r2SCAN meta-GGA predicts that NaRhSe2 [#164] has a crystal density of 5.77 g/cc, an energy above the convex hull of competing phases of -59 meV per atom and a cohesive energy of 3.75 eV/atom.
r2SCAN meta-GGA predicts that VGaB2 [#156] has a crystal density of 5.57 g/cc, an energy above the convex hull of competing phases of 239 meV per atom, a cohesive energy of 5.32 eV/atom and a DOS at the Fermi level of 0.22 per eV per atom.
r2SCAN+D4 gives PCl2F [Pnma] a crystal density of 2.01 g/cc and an energy above the convex hull of competing phases of 36 meV per atom.
r2SCAN meta-GGA gives Mg2CoMn3O8 [#12] a crystal density of 4.51 g/cc, an energy above the convex hull of competing phases of 43 meV per atom and a cohesive energy of 5.09 eV/atom.
r2SCAN meta-GGA predicts that Li2Mn3O(BO3)2 [#9] has a crystal density of 3.57 g/cc, an energy above the convex hull of competing phases of 36 meV per atom and a cohesive energy of 5.47 eV/atom.
r2SCAN meta-GGA gives RbYbBr3 [#62] a crystal density of 4.71 g/cc, an energy above the convex hull of competing phases of -18 meV per atom and a cohesive energy of 3.50 eV/atom.
r2SCAN+U gives ZnCo(SeO3)2 [#4] a crystal density of 4.23 g/cc and an energy above the convex hull of competing phases of 32 meV per atom.
r2SCAN meta-GGA predicts that popovite (Cu5O2(AsO4)2) has a crystal density of 5.32 g/cc, an energy above the convex hull of competing phases of 14 meV per atom and a cohesive energy of 4.14 eV/atom.